Task: estimate the ωB97X-D3(BJ) result for gaseous PhCOOH⁺ (doublet, cation of: benzoic acid).
Answer: sum of Hirshfeld atomic charges in the OH group 0.08 e, lowest partial atomic charge (Hirshfeld) of any carbon not bound to hydrogen 0.03 e, highest Hirshfeld atomic charge of any C without C–H bonds 0.22 e, charge from Hirshfeld population analysis on the O atom with no H attached -0.23 e, min. signed Hirshfeld charge on one CH unit 0.13 e and most positive Hirshfeld charge on a single CH group 0.24 e

Q: What does ωB97X-D3(BJ) give for gaseous C2F5CH2OH⁺ (doublet, cation of: 2,2,3,3,3-pentafluoro-1-propanol)?
A: The sum of Hirshfeld atomic charges in the OH group is 0.22 e, the sum of Hirshfeld atomic charges in the CH<sub>2</sub> group is 0.35 e, the lowest partial atomic charge (Hirshfeld) of any carbon not bound to hydrogen is 0.20 e, the highest Hirshfeld atomic charge of any C without C–H bonds is 0.23 e, the minimum Hirshfeld charge on a single F atom is -0.03 e and the most positive fluorine Hirshfeld atomic charge is 0.04 e.

Task: estimate the ωB97X-D3(BJ) result for gaseous NH2OH (name: hydroxylamine).
Answer: sum of Hirshfeld atomic charges in the OH group -0.05 e and sum of Hirshfeld atomic charges in the NH<sub>2</sub> group 0.05 e

Task: estimate the ωB97X-D3(BJ) result for gaseous HCOOH (name: formic acid).
Answer: sum of Hirshfeld atomic charges in the OH group 0.02 e, sum of Hirshfeld atomic charges in the CH group 0.26 e and charge from Hirshfeld population analysis on the O atom with no H attached -0.28 e